Simulation summary

formula	functional	remark	log10 of the upper limit to the high-pressure-limit rate constant (s⁻¹) at 200 °C	log10 of the upper limit to the high-pressure-limit rate constant (s⁻¹) at 300 °C	log10 of the upper limit to the high-pressure-limit rate constant (s⁻¹) at 400 °C
gas-phase reaction SiMe3I → SiMe3 + I	a collision-limit estimate on CCSD(T)//PBE0-D3(BJ)	not checked against measurements	-20.6	-14.1	-9.6